{"formula": "RhPdAs", "case": "(100)-oriented film, slab thickness of about 8 Å, indexed in the ordered cell, Rh atoms nearest the surface replaced with Cu", "xc": "PBEsol", "density of states within about 0.2 eV of the Fermi level [states/eV per atom]": 0.508}